DFT results

- Ba2CaBiO6 in R-3, (11-20) surface, 12.3 Å film: HISS electron work function 6.92 eV